| Crystal | Space group | Method | Static permittivity |
|---|---|---|---|
| HfGe3Si2N8 | R3m | DFT (PBEsol) | 17.7 |